Relaxed structures from a DFT study of a neutral Ga atom on Ge's site in clean Ge(001)-2×1, strained by −3.0% in its plane

They can include metastable forms and reference structures, such as a clean host or a free molecule. Learned potentials proposed many of the starting structures, and made any amorphous part.

A slab (GaGe111H16), relaxed in r2SCAN+rVV10 with the first 32 atoms held:
128
Lattice="10.975 0 0 0 10.975 0 0 0 32.5" pbc="T T F"
H 3.304 0.56 6
H 8.791 0.56 6
H 4.928 2.184 6
H 10.415 2.184 6
H 0.56 3.304 6
H 6.047 3.304 6
H 2.184 4.928 6
H 7.671 4.928 6
H 3.304 6.047 6
H 8.791 6.047 6
H 4.928 7.671 6
H 10.415 7.671 6
H 0.56 8.791 6
H 6.047 8.791 6
H 2.184 10.415 6
H 7.671 10.415 6
Ge 4.116 1.372 7.026
Ge 9.603 1.372 7.026
Ge 1.372 4.116 7.026
Ge 6.859 4.116 7.026
Ge 4.116 6.859 7.026
Ge 9.603 6.859 7.026
Ge 1.372 9.603 7.026
Ge 6.859 9.603 7.026
Ge 0 0 8.47
Ge 5.487 0 8.47
Ge 2.744 2.744 8.47
Ge 8.231 2.744 8.47
Ge 0 5.487 8.47
Ge 5.487 5.487 8.47
Ge 2.744 8.231 8.47
Ge 8.231 8.231 8.47
Ge 1.372 1.372 9.904
Ge 6.859 1.372 9.91
Ge 4.116 4.116 9.91
Ge 9.603 4.116 9.904
Ge 1.372 6.859 9.91
Ge 6.859 6.859 9.904
Ge 4.116 9.603 9.904
Ge 9.603 9.603 9.91
Ge 2.744 0 11.344
Ge 0 2.744 11.344
Ge 8.231 5.488 11.344
Ge 5.488 8.232 11.344
Ge 8.231 0 11.356
Ge 5.488 2.743 11.356
Ge 2.743 5.487 11.356
Ge 0 8.231 11.356
Ge 4.11 1.367 12.792
Ge 9.607 1.378 12.791
Ge 1.367 4.11 12.792
Ge 6.865 4.12 12.792
Ge 4.12 6.865 12.792
Ge 9.598 6.855 12.792
Ge 1.377 9.607 12.791
Ge 6.855 9.598 12.793
Ge 0.005 0.005 14.234
Ge 2.734 2.734 14.24
Ge 8.241 2.754 14.24
Ge 5.493 5.493 14.236
Ge 10.969 5.481 14.238
Ge 2.754 8.242 14.24
Ge 8.221 8.221 14.241
Ge 5.481 10.969 14.238
Ge 1.367 1.367 15.7
Ge 6.86 1.374 15.658
Ge 4.115 4.115 15.657
Ge 9.606 4.119 15.704
Ge 1.374 6.86 15.658
Ge 6.855 6.855 15.701
Ge 4.119 9.606 15.704
Ge 9.602 9.603 15.658
Ge 8.229 -0.001 17.098
Ge 5.488 2.746 17.1
Ge 2.745 5.488 17.099
Ge 10.974 8.23 17.098
Ge 2.742 0.001 17.159
Ge 0.001 2.742 17.159
Ge 8.229 5.488 17.162
Ge 5.488 8.229 17.162
Ge 4.134 1.398 18.569
Ge 9.575 1.354 18.569
Ge 1.398 4.134 18.569
Ge 6.835 4.095 18.576
Ge 4.095 6.835 18.575
Ge 9.619 6.886 18.572
Ge 1.354 9.575 18.569
Ge 6.886 9.62 18.572
Ge 5.504 0.019 20.009
Ge 8.18 2.698 20.035
Ge 2.801 2.801 20.031
Ge 0.019 5.504 20.009
Ge 5.471 5.472 20.035
Ge 2.698 8.179 20.034
Ge 8.278 8.278 20.037
Ge 10.95 10.951 20.009
Ge 1.382 1.384 21.351
Ge 9.582 4.118 21.371
Ge 6.875 6.878 21.394
Ge 4.115 9.583 21.37
Ge 6.828 1.35 21.551
Ge 4.14 4.139 21.575
Ge 1.351 6.827 21.55
Ge 9.626 9.626 21.556
Ge 10.971 2.741 22.781
Ge 8.212 5.461 22.829
Ge 5.459 8.216 22.831
Ge 2.737 10.972 22.781
Ge 10.964 8.209 23.039
Ge 8.21 10.964 23.041
Ge 5.504 2.748 23.068
Ge 2.749 5.502 23.068
Ge 3.967 1.394 24.397
Ge 9.543 1.524 24.38
Ge 1.4 3.964 24.4
Ge 6.969 4.108 24.447
Ge 9.433 6.919 24.435
Ge 4.107 6.968 24.447
Ge 6.925 9.43 24.439
Ge 1.522 9.54 24.381
Ge 0.701 0.699 25.203
Ge 10.251 4.785 25.231
Ge 4.787 10.244 25.229
Ga 6.279 6.278 25.378
Ge 2.365 2.36 26.071
Ge 8.601 3.107 26.084
Ge 3.106 8.599 26.085
Ge 7.966 7.961 26.166

A slab (GaGe111H16), relaxed in r2SCAN+rVV10 with the first 32 atoms held:
128
Lattice="10.975 0 0 0 10.975 0 0 0 32.5" pbc="T T F"
H 3.304 0.56 6
H 8.791 0.56 6
H 4.928 2.184 6
H 10.415 2.184 6
H 0.56 3.304 6
H 6.047 3.304 6
H 2.184 4.928 6
H 7.671 4.928 6
H 3.304 6.047 6
H 8.791 6.047 6
H 4.928 7.671 6
H 10.415 7.671 6
H 0.56 8.791 6
H 6.047 8.791 6
H 2.184 10.415 6
H 7.671 10.415 6
Ge 4.116 1.372 7.026
Ge 9.603 1.372 7.026
Ge 1.372 4.116 7.026
Ge 6.859 4.116 7.026
Ge 4.116 6.859 7.026
Ge 9.603 6.859 7.026
Ge 1.372 9.603 7.026
Ge 6.859 9.603 7.026
Ge 0 0 8.47
Ge 5.487 0 8.47
Ge 2.744 2.744 8.47
Ge 8.231 2.744 8.47
Ge 0 5.487 8.47
Ge 5.487 5.487 8.47
Ge 2.744 8.231 8.47
Ge 8.231 8.231 8.47
Ge 1.372 1.372 9.904
Ge 6.86 1.372 9.91
Ge 4.116 4.115 9.91
Ge 9.603 4.116 9.904
Ge 1.372 6.86 9.91
Ge 6.859 6.859 9.904
Ge 4.116 9.603 9.904
Ge 9.603 9.603 9.91
Ge 2.744 0 11.344
Ge 0 2.744 11.344
Ge 8.231 5.488 11.344
Ge 5.487 8.231 11.345
Ge 8.232 0 11.356
Ge 5.488 2.744 11.355
Ge 2.744 5.488 11.356
Ge 0 8.232 11.356
Ge 4.112 1.367 12.791
Ge 9.609 1.376 12.793
Ge 1.367 4.112 12.791
Ge 6.864 4.12 12.792
Ge 4.12 6.864 12.793
Ge 9.598 6.855 12.792
Ge 1.377 9.609 12.793
Ge 6.855 9.598 12.792
Ge 0.01 0.01 14.242
Ge 2.739 2.739 14.235
Ge 8.238 2.75 14.239
Ge 5.497 5.497 14.239
Ge 10.964 5.478 14.237
Ge 2.749 8.238 14.239
Ge 8.226 8.226 14.24
Ge 5.478 10.964 14.237
Ge 1.378 1.377 15.702
Ge 6.858 1.367 15.657
Ge 4.116 4.117 15.658
Ge 9.601 4.114 15.702
Ge 1.366 6.86 15.657
Ge 6.862 6.861 15.702
Ge 4.115 9.6 15.702
Ge 9.605 9.605 15.663
Ge 8.231 0.001 17.104
Ge 5.488 2.741 17.095
Ge 2.741 5.491 17.093
Ge 10.974 8.231 17.106
Ge 2.747 0.002 17.159
Ge 0.003 2.746 17.158
Ge 8.233 5.489 17.161
Ge 5.49 8.232 17.161
Ge 4.146 1.389 18.573
Ge 9.587 1.352 18.571
Ge 1.391 4.147 18.57
Ge 6.838 4.09 18.566
Ge 4.091 6.838 18.567
Ge 9.62 6.884 18.58
Ge 1.352 9.586 18.572
Ge 6.886 9.62 18.578
Ge 5.539 0.04 20.033
Ge 8.216 2.725 20.02
Ge 2.768 2.769 20.01
Ge 5.444 5.443 20.013
Ge 0.042 5.536 20.033
Ge 2.726 8.217 20.021
Ge 8.248 8.249 20.042
Ge 10.922 10.921 20.027
Ge 1.357 1.365 21.356
Ge 9.596 4.146 21.385
Ge 6.83 6.838 21.383
Ge 4.142 9.603 21.387
Ge 4.106 4.104 21.544
Ge 6.901 1.375 21.551
Ge 1.378 6.898 21.551
Ge 9.59 9.588 21.573
Ge 2.746 0.013 22.786
Ge 0.002 2.751 22.789
Ge 8.252 5.53 22.827
Ge 5.521 8.256 22.834
Ge 5.509 2.749 23.023
Ge 2.752 5.505 23.024
Ge 10.959 8.21 23.082
Ge 8.212 10.954 23.082
Ge 4.192 1.221 24.391
Ge 9.777 1.31 24.405
Ge 1.223 4.186 24.389
Ge 6.874 4.19 24.434
Ge 4.199 6.857 24.443
Ge 1.325 9.77 24.398
Ge 9.499 6.836 24.468
Ge 6.838 9.495 24.47
Ge 2.063 2.057 25.219
Ge 9.025 3.463 25.215
Ge 3.476 9.012 25.213
Ga 6.408 6.394 25.436
Ge 0.402 0.388 26.092
Ge 10.608 5.187 26.051
Ge 5.19 10.603 26.053
Ge 8.073 8.068 26.15

A slab (GaGe111H16), relaxed in r2SCAN+rVV10 with the first 32 atoms held:
128
Lattice="10.975 0 0 0 10.975 0 0 0 32.5" pbc="T T F"
H 3.304 0.56 6
H 8.791 0.56 6
H 4.928 2.184 6
H 10.415 2.184 6
H 0.56 3.304 6
H 6.047 3.304 6
H 2.184 4.928 6
H 7.671 4.928 6
H 3.304 6.047 6
H 8.791 6.047 6
H 4.928 7.671 6
H 10.415 7.671 6
H 0.56 8.791 6
H 6.047 8.791 6
H 2.184 10.415 6
H 7.671 10.415 6
Ge 4.116 1.372 7.026
Ge 9.603 1.372 7.026
Ge 1.372 4.116 7.026
Ge 6.859 4.116 7.026
Ge 4.116 6.859 7.026
Ge 9.603 6.859 7.026
Ge 1.372 9.603 7.026
Ge 6.859 9.603 7.026
Ge 0 0 8.47
Ge 5.487 0 8.47
Ge 2.744 2.744 8.47
Ge 8.231 2.744 8.47
Ge 0 5.487 8.47
Ge 5.487 5.487 8.47
Ge 2.744 8.231 8.47
Ge 8.231 8.231 8.47
Ge 1.373 1.371 9.904
Ge 6.859 1.373 9.91
Ge 4.115 4.115 9.91
Ge 9.603 4.116 9.903
Ge 1.372 6.86 9.91
Ge 6.861 6.858 9.904
Ge 4.115 9.603 9.903
Ge 9.603 9.603 9.91
Ge 0.001 2.744 11.343
Ge 8.232 5.486 11.347
Ge 5.488 8.231 11.343
Ge 2.744 10.974 11.346
Ge 8.231 0 11.357
Ge 5.487 2.744 11.357
Ge 2.744 5.488 11.356
Ge -0.001 8.232 11.357
Ge 4.111 1.366 12.793
Ge 9.61 1.377 12.79
Ge 1.367 4.111 12.791
Ge 6.864 4.119 12.794
Ge 4.122 6.864 12.791
Ge 9.6 6.855 12.794
Ge 1.375 9.608 12.794
Ge 6.854 9.598 12.791
Ge 0.009 0.012 14.242
Ge 2.738 2.739 14.238
Ge 8.238 2.746 14.239
Ge 5.499 5.5 14.241
Ge 10.967 5.477 14.242
Ge 2.751 8.235 14.238
Ge 8.224 8.226 14.239
Ge 5.478 10.963 14.242
Ge 1.373 1.379 15.704
Ge 6.865 1.361 15.661
Ge 4.122 4.115 15.656
Ge 9.597 4.114 15.702
Ge 1.377 6.852 15.661
Ge 6.862 6.866 15.707
Ge 4.111 9.598 15.703
Ge 9.603 9.606 15.659
Ge 5.499 2.744 17.093
Ge 2.752 5.482 17.105
Ge 0.001 8.23 17.092
Ge 8.229 10.964 17.116
Ge 2.743 0.002 17.158
Ge 10.968 2.747 17.163
Ge 8.232 5.491 17.165
Ge 5.485 8.233 17.169
Ge 4.149 1.393 18.558
Ge 9.577 1.351 18.579
Ge 1.387 4.142 18.571
Ge 6.841 4.093 18.573
Ge 4.106 6.826 18.582
Ge 9.629 6.888 18.571
Ge 1.346 9.581 18.563
Ge 6.875 9.616 18.595
Ge 5.54 0.069 20.04
Ge 8.216 2.734 20.036
Ge 2.766 2.757 19.999
Ge 5.448 5.427 20.047
Ge 0.056 5.554 20.032
Ge 2.723 8.212 20.009
Ge 8.24 8.222 20.045
Ge 10.918 10.915 20.026
Ge 1.38 1.334 21.346
Ge 9.64 4.14 21.374
Ge 6.895 6.767 21.424
Ge 4.145 9.598 21.356
Ge 4.084 4.078 21.549
Ge 6.856 1.432 21.579
Ge 1.388 6.908 21.565
Ge 9.557 9.593 21.56
Ge 0.036 2.728 22.764
Ge 5.517 8.216 22.773
Ge 2.74 10.936 22.794
Ge 8.262 5.392 22.908
Ge 2.752 5.502 23.034
Ge 8.225 0.038 23.055
Ge 5.478 2.793 23.091
Ge 10.947 8.249 23.062
Ge 4.145 1.211 24.372
Ge 9.702 1.455 24.378
Ge 1.225 4.175 24.381
Ge 9.667 6.709 24.439
Ge 4.237 6.886 24.388
Ge 6.719 9.635 24.386
Ge 1.243 9.812 24.423
Ga 6.651 4.318 24.56
Ge 2.022 2.043 25.205
Ge 3.387 9.007 25.204
Ge 8.825 3.556 25.279
Ge 7.518 7.512 25.255
Ge 0.295 0.458 26.08
Ge 10.637 5.102 26.097
Ge 5.11 10.606 26.063
Ge 5.78 6.001 26.162

A slab (GaGe111H16), relaxed in r2SCAN+rVV10 with the first 32 atoms held:
128
Lattice="10.975 0 0 0 10.975 0 0 0 32.5" pbc="T T F"
H 3.304 0.56 6
H 8.791 0.56 6
H 4.928 2.184 6
H 10.415 2.184 6
H 0.56 3.304 6
H 6.047 3.304 6
H 2.184 4.928 6
H 7.671 4.928 6
H 3.304 6.047 6
H 8.791 6.047 6
H 4.928 7.671 6
H 10.415 7.671 6
H 0.56 8.791 6
H 6.047 8.791 6
H 2.184 10.415 6
H 7.671 10.415 6
Ge 4.116 1.372 7.026
Ge 9.603 1.372 7.026
Ge 1.372 4.116 7.026
Ge 6.859 4.116 7.026
Ge 4.116 6.859 7.026
Ge 9.603 6.859 7.026
Ge 1.372 9.603 7.026
Ge 6.859 9.603 7.026
Ge 0 0 8.47
Ge 5.487 0 8.47
Ge 2.744 2.744 8.47
Ge 8.231 2.744 8.47
Ge 0 5.487 8.47
Ge 5.487 5.487 8.47
Ge 2.744 8.231 8.47
Ge 8.231 8.231 8.47
Ge 1.372 1.372 9.904
Ge 6.859 1.371 9.91
Ge 4.116 4.115 9.91
Ge 9.602 4.117 9.904
Ge 1.372 6.859 9.91
Ge 6.859 6.859 9.904
Ge 4.115 9.604 9.903
Ge 9.604 9.603 9.91
Ge 2.743 0 11.346
Ge 0 2.744 11.343
Ge 8.23 5.488 11.347
Ge 5.488 8.232 11.343
Ge 8.232 0 11.356
Ge 5.488 2.743 11.357
Ge 2.744 5.487 11.356
Ge 0.001 8.23 11.357
Ge 4.11 1.367 12.793
Ge 9.608 1.378 12.791
Ge 1.367 4.11 12.791
Ge 6.863 4.12 12.794
Ge 4.121 6.866 12.79
Ge 9.598 6.855 12.794
Ge 1.377 9.606 12.794
Ge 6.855 9.598 12.791
Ge 0.004 0.006 14.238
Ge 2.732 2.734 14.242
Ge 8.243 2.756 14.241
Ge 5.489 5.494 14.239
Ge 10.97 5.48 14.239
Ge 2.756 8.24 14.242
Ge 8.221 8.223 14.242
Ge 5.482 10.968 14.238
Ge 1.367 1.367 15.703
Ge 6.859 1.378 15.656
Ge 4.104 4.121 15.661
Ge 9.61 4.118 15.707
Ge 1.375 6.859 15.659
Ge 6.858 6.852 15.701
Ge 4.123 9.603 15.704
Ge 9.597 9.608 15.661
Ge 8.225 0.008 17.103
Ge 5.488 2.754 17.093
Ge 2.732 5.485 17.116
Ge -0.001 8.232 17.093
Ge 0.002 2.74 17.168
Ge 8.234 5.488 17.165
Ge 5.49 8.223 17.163
Ge 2.746 10.974 17.158
Ge 4.136 1.405 18.558
Ge 9.57 1.361 18.581
Ge 1.384 4.131 18.595
Ge 6.837 4.096 18.573
Ge 4.095 6.833 18.579
Ge 9.632 6.884 18.571
Ge 1.351 9.576 18.564
Ge 6.887 9.617 18.57
Ge 5.501 0.021 19.997
Ge 8.17 2.703 20.046
Ge 2.811 2.796 20.039
Ge 5.477 5.471 20.036
Ge 10.965 5.496 20.045
Ge 2.685 8.173 20.028
Ge 8.298 8.286 20.03
Ge 10.956 10.953 20.008
Ge 4.079 9.611 21.346
Ge 1.366 1.401 21.355
Ge 9.509 4.15 21.423
Ge 6.884 6.896 21.373
Ge 6.821 1.339 21.546
Ge 4.173 4.113 21.579
Ge 1.361 6.813 21.561
Ge 9.652 9.618 21.564
Ge 10.958 2.772 22.772
Ge 5.474 8.266 22.763
Ge 2.705 10.972 22.792
Ge 8.135 5.517 22.908
Ge 8.246 0.006 23.03
Ge 5.535 2.734 23.087
Ge 2.779 5.481 23.059
Ge 0.017 8.201 23.064
Ge 3.956 1.4 24.37
Ge 9.625 1.491 24.386
Ge 1.399 3.974 24.389
Ge 9.453 6.921 24.444
Ge 4.199 6.961 24.378
Ge 1.581 9.476 24.419
Ge 6.922 9.453 24.38
Ga 7.058 3.907 24.557
Ge 0.773 0.644 25.203
Ge 4.797 10.261 25.208
Ge 10.245 4.764 25.254
Ge 6.3 6.084 25.278
Ge 2.375 2.363 26.062
Ge 7.848 7.894 26.098
Ge 3.208 8.535 26.078
Ge 8.732 3.027 26.162

A slab (GaGe111H16), relaxed in r2SCAN+rVV10 with the first 32 atoms held:
128
Lattice="10.975 0 0 0 10.975 0 0 0 32.5" pbc="T T F"
H 3.304 0.56 6
H 8.791 0.56 6
H 4.928 2.184 6
H 10.415 2.184 6
H 0.56 3.304 6
H 6.047 3.304 6
H 2.184 4.928 6
H 7.671 4.928 6
H 3.304 6.047 6
H 8.791 6.047 6
H 4.928 7.671 6
H 10.415 7.671 6
H 0.56 8.791 6
H 6.047 8.791 6
H 2.184 10.415 6
H 7.671 10.415 6
Ge 4.116 1.372 7.026
Ge 9.603 1.372 7.026
Ge 1.372 4.116 7.026
Ge 6.859 4.116 7.026
Ge 4.116 6.859 7.026
Ge 9.603 6.859 7.026
Ge 1.372 9.603 7.026
Ge 6.859 9.603 7.026
Ge 0 0 8.47
Ge 5.487 0 8.47
Ge 2.744 2.744 8.47
Ge 8.231 2.744 8.47
Ge 0 5.487 8.47
Ge 5.487 5.487 8.47
Ge 2.744 8.231 8.47
Ge 8.231 8.231 8.47
Ge 1.372 1.372 9.903
Ge 6.859 1.372 9.91
Ge 4.116 4.116 9.91
Ge 9.603 4.116 9.904
Ge 1.372 6.859 9.91
Ge 6.859 6.859 9.904
Ge 4.115 9.603 9.904
Ge 9.604 9.603 9.91
Ge 2.742 -0.001 11.344
Ge 0.001 2.745 11.343
Ge 8.231 5.487 11.345
Ge 5.488 8.232 11.343
Ge 8.232 0 11.356
Ge 5.487 2.744 11.356
Ge 2.745 5.488 11.357
Ge 0 8.231 11.357
Ge 4.109 1.367 12.791
Ge 9.609 1.378 12.791
Ge 1.367 4.11 12.792
Ge 6.863 4.12 12.793
Ge 4.121 6.866 12.792
Ge 9.598 6.854 12.793
Ge 1.377 9.607 12.794
Ge 6.856 9.598 12.791
Ge 0.006 0.008 14.239
Ge 2.734 2.735 14.239
Ge 8.242 2.753 14.239
Ge 5.494 5.496 14.239
Ge 10.969 5.48 14.239
Ge 2.754 8.24 14.242
Ge 8.223 8.222 14.24
Ge 5.481 10.968 14.235
Ge 1.37 1.371 15.704
Ge 6.86 1.371 15.654
Ge 4.11 4.119 15.658
Ge 9.605 4.117 15.704
Ge 1.374 6.858 15.66
Ge 6.86 6.857 15.704
Ge 4.121 9.606 15.703
Ge 9.602 9.603 15.66
Ge 5.494 2.752 17.088
Ge 2.738 5.485 17.108
Ge 0.003 8.232 17.1
Ge 8.226 10.972 17.099
Ge 2.748 0.002 17.16
Ge -0.001 2.744 17.164
Ge 8.238 5.492 17.165
Ge 5.487 8.227 17.163
Ge 9.574 1.349 18.569
Ge 4.142 1.408 18.559
Ge 1.383 4.141 18.583
Ge 6.838 4.099 18.569
Ge 4.093 6.835 18.577
Ge 9.634 6.885 18.58
Ge 1.36 9.576 18.57
Ge 6.888 9.613 18.576
Ge 5.511 0.029 20.002
Ge 8.191 2.711 20.024
Ge 2.793 2.794 20.023
Ge 0.018 5.515 20.048
Ge 5.465 5.465 20.029
Ge 2.695 8.176 20.036
Ge 8.277 8.263 20.044
Ge 10.948 10.941 20.007
Ge 1.369 1.384 21.346
Ge 9.559 4.128 21.398
Ge 6.885 6.843 21.398
Ge 4.109 9.599 21.355
Ge 6.835 1.371 21.534
Ge 4.129 4.133 21.561
Ge 1.367 6.843 21.589
Ge 9.641 9.603 21.563
Ge 0.063 2.812 22.769
Ge 5.512 8.265 22.782
Ge 2.716 10.96 22.774
Ge 8.226 5.492 22.891
Ge 8.238 0.021 23.014
Ge 5.493 2.74 23.043
Ge 2.771 5.487 23.094
Ge 10.952 8.203 23.099
Ge 3.947 1.408 24.351
Ge 9.68 1.459 24.364
Ge 1.322 4.064 24.437
Ge 4.141 7.035 24.404
Ge 1.537 9.535 24.413
Ge 6.952 9.468 24.405
Ga 6.825 4.076 24.523
Ge 9.538 6.773 24.481
Ge 0.83 0.732 25.233
Ge 4.801 10.275 25.211
Ge 9.035 3.602 25.323
Ge 6.265 6.26 25.303
Ge 2.422 2.451 26.052
Ge 10.751 5.203 26.067
Ge 7.945 7.909 26.097
Ge 3.154 8.61 26.084

A slab (GaGe111H16), relaxed in r2SCAN+rVV10 with the first 32 atoms held:
128
Lattice="10.975 0 0 0 10.975 0 0 0 32.5" pbc="T T F"
H 3.304 0.56 6
H 8.791 0.56 6
H 4.928 2.184 6
H 10.415 2.184 6
H 0.56 3.304 6
H 6.047 3.304 6
H 2.184 4.928 6
H 7.671 4.928 6
H 3.304 6.047 6
H 8.791 6.047 6
H 4.928 7.671 6
H 10.415 7.671 6
H 0.56 8.791 6
H 6.047 8.791 6
H 2.184 10.415 6
H 7.671 10.415 6
Ge 4.116 1.372 7.026
Ge 9.603 1.372 7.026
Ge 1.372 4.116 7.026
Ge 6.859 4.116 7.026
Ge 4.116 6.859 7.026
Ge 9.603 6.859 7.026
Ge 1.372 9.603 7.026
Ge 6.859 9.603 7.026
Ge 0 0 8.47
Ge 5.487 0 8.47
Ge 2.744 2.744 8.47
Ge 8.231 2.744 8.47
Ge 0 5.487 8.47
Ge 5.487 5.487 8.47
Ge 2.744 8.231 8.47
Ge 8.231 8.231 8.47
Ge 1.372 1.372 9.904
Ge 6.859 1.371 9.909
Ge 4.116 4.116 9.909
Ge 9.603 4.116 9.904
Ge 1.372 6.859 9.909
Ge 6.859 6.859 9.904
Ge 4.115 9.603 9.904
Ge 9.603 9.604 9.909
Ge 2.744 0 11.347
Ge 0 2.744 11.345
Ge 8.23 5.487 11.347
Ge 5.487 8.231 11.345
Ge 8.231 0 11.357
Ge 5.487 2.744 11.355
Ge 2.744 5.487 11.357
Ge 0 8.231 11.355
Ge 4.112 1.369 12.792
Ge 9.607 1.377 12.792
Ge 1.368 4.11 12.792
Ge 6.863 4.118 12.793
Ge 4.12 6.864 12.792
Ge 9.598 6.856 12.792
Ge 1.376 9.606 12.792
Ge 6.855 9.598 12.792
Ge 0.005 0.005 14.239
Ge 2.735 2.735 14.243
Ge 8.24 2.753 14.243
Ge 5.491 5.491 14.239
Ge 10.97 5.482 14.239
Ge 2.753 8.241 14.242
Ge 8.221 8.222 14.242
Ge 5.484 10.971 14.239
Ge 1.369 1.367 15.701
Ge 6.863 1.372 15.664
Ge 4.111 4.116 15.664
Ge 9.606 4.12 15.701
Ge 1.374 6.86 15.661
Ge 6.856 6.853 15.7
Ge 4.118 9.609 15.7
Ge 9.6 9.603 15.661
Ge 8.234 0 17.112
Ge 5.487 2.744 17.104
Ge 2.739 5.488 17.112
Ge 0 8.232 17.103
Ge 2.744 0.001 17.163
Ge 0 2.744 17.158
Ge 8.231 5.487 17.163
Ge 5.487 8.231 17.155
Ge 4.134 1.395 18.574
Ge 9.585 1.359 18.578
Ge 1.389 4.128 18.579
Ge 6.841 4.092 18.575
Ge 4.094 6.848 18.572
Ge 9.625 6.883 18.573
Ge 1.351 9.58 18.574
Ge 6.881 9.614 18.572
Ge 5.516 0.022 20.018
Ge 8.169 2.682 20.041
Ge 2.806 2.805 20.041
Ge 0.008 5.499 20.03
Ge 5.459 5.466 20.018
Ge 2.691 8.183 20.04
Ge 8.285 8.279 20.04
Ge 10.966 10.964 20.029
Ge 1.407 1.386 21.385
Ge 9.565 4.104 21.386
Ge 6.878 6.86 21.37
Ge 4.095 9.605 21.37
Ge 6.798 1.375 21.563
Ge 4.179 4.111 21.563
Ge 1.349 6.827 21.561
Ge 9.627 9.635 21.561
Ge 2.757 0.003 22.848
Ge -0.001 2.746 22.796
Ge 8.213 5.487 22.849
Ge 5.487 8.233 22.774
Ge 8.21 0.017 23.031
Ge 2.767 5.469 23.03
Ge 0.001 8.231 23.047
Ga 5.488 2.743 23.103
Ge 9.565 1.512 24.401
Ge 1.414 3.973 24.402
Ge 9.442 6.943 24.419
Ge 4.116 6.979 24.385
Ge 1.535 9.516 24.42
Ge 6.863 9.481 24.387
Ge 3.967 1.451 24.468
Ge 7.01 4.031 24.471
Ge 0.697 0.665 25.234
Ge 10.282 4.819 25.233
Ge 6.246 6.182 25.252
Ge 4.732 10.275 25.251
Ge 2.31 2.351 26.107
Ge 8.67 3.134 26.107
Ge 7.852 7.923 26.085
Ge 3.126 8.536 26.085

A slab (GaGe111H16), relaxed in r2SCAN+rVV10 with the first 32 atoms held:
128
Lattice="10.975 0 0 0 10.975 0 0 0 32.5" pbc="T T F"
H 3.304 0.56 6
H 8.791 0.56 6
H 4.928 2.184 6
H 10.415 2.184 6
H 0.56 3.304 6
H 6.047 3.304 6
H 2.184 4.928 6
H 7.671 4.928 6
H 3.304 6.047 6
H 8.791 6.047 6
H 4.928 7.671 6
H 10.415 7.671 6
H 0.56 8.791 6
H 6.047 8.791 6
H 2.184 10.415 6
H 7.671 10.415 6
Ge 4.116 1.372 7.026
Ge 9.603 1.372 7.026
Ge 1.372 4.116 7.026
Ge 6.859 4.116 7.026
Ge 4.116 6.859 7.026
Ge 9.603 6.859 7.026
Ge 1.372 9.603 7.026
Ge 6.859 9.603 7.026
Ge 0 0 8.47
Ge 5.487 0 8.47
Ge 2.744 2.744 8.47
Ge 8.231 2.744 8.47
Ge 0 5.487 8.47
Ge 5.487 5.487 8.47
Ge 2.744 8.231 8.47
Ge 8.231 8.231 8.47
Ge 1.372 1.372 9.904
Ge 6.86 1.372 9.909
Ge 4.115 4.115 9.909
Ge 9.603 4.116 9.904
Ge 1.372 6.859 9.909
Ge 6.86 6.859 9.904
Ge 4.115 9.603 9.904
Ge 9.603 9.603 9.909
Ge 2.744 0.001 11.347
Ge 0 2.744 11.345
Ge 8.231 5.487 11.347
Ge 5.487 8.231 11.345
Ge 8.231 0 11.357
Ge 5.488 2.744 11.355
Ge 2.744 5.487 11.357
Ge 0 8.231 11.356
Ge 4.113 1.368 12.793
Ge 9.608 1.376 12.792
Ge 1.367 4.111 12.792
Ge 6.862 4.119 12.793
Ge 4.121 6.863 12.792
Ge 9.6 6.855 12.792
Ge 1.375 9.608 12.792
Ge 6.854 9.599 12.792
Ge 0.009 0.01 14.242
Ge 2.74 2.74 14.239
Ge 8.235 2.747 14.239
Ge 5.497 5.496 14.243
Ge 10.966 5.477 14.242
Ge 2.749 8.236 14.239
Ge 8.226 8.226 14.239
Ge 5.478 10.966 14.243
Ge 1.378 1.375 15.7
Ge 6.859 1.368 15.664
Ge 4.115 4.12 15.664
Ge 9.597 4.112 15.7
Ge 1.371 6.857 15.661
Ge 6.864 6.862 15.701
Ge 4.111 9.6 15.701
Ge 9.603 9.606 15.661
Ge 5.487 2.744 17.104
Ge 2.743 5.492 17.112
Ge -0.001 8.231 17.103
Ge 8.231 10.972 17.112
Ge 2.745 0 17.163
Ge 0 2.744 17.155
Ge 8.231 5.487 17.163
Ge 5.488 8.231 17.158
Ge 4.139 1.39 18.574
Ge 9.592 1.35 18.572
Ge 1.383 4.138 18.572
Ge 6.836 4.097 18.574
Ge 4.103 6.842 18.579
Ge 9.626 6.881 18.574
Ge 1.349 9.582 18.573
Ge 6.872 9.621 18.578
Ge 5.549 0.062 20.041
Ge 8.209 2.716 20.018
Ge 2.765 2.772 20.018
Ge 5.426 5.425 20.041
Ge 0.048 5.541 20.04
Ge 2.733 8.223 20.029
Ge 8.242 8.24 20.029
Ge 10.927 10.921 20.04
Ge 1.371 1.354 21.37
Ge 9.6 4.137 21.371
Ge 6.844 6.824 21.385
Ge 4.127 9.642 21.386
Ge 6.857 1.433 21.563
Ge 4.121 4.052 21.563
Ge 1.405 6.882 21.561
Ge 9.572 9.579 21.561
Ge 2.744 0.019 22.849
Ge 10.972 2.745 22.774
Ge 8.228 5.475 22.849
Ge 5.485 8.233 22.796
Ge 8.215 0.021 23.031
Ge 2.763 5.464 23.03
Ge 0.001 8.231 23.047
Ga 5.489 2.743 23.104
Ge 9.726 1.368 24.387
Ge 1.253 4.114 24.384
Ge 9.692 6.696 24.421
Ge 4.258 6.816 24.402
Ge 6.72 9.64 24.401
Ge 1.289 9.764 24.419
Ge 4.201 1.221 24.472
Ge 6.78 4.264 24.469
Ge 7.567 7.532 25.233
Ge 3.413 8.925 25.232
Ge 2.05 1.984 25.252
Ge 8.931 3.499 25.252
Ge 0.308 0.38 26.085
Ge 10.673 5.104 26.084
Ge 5.881 5.922 26.108
Ge 5.098 10.535 26.107
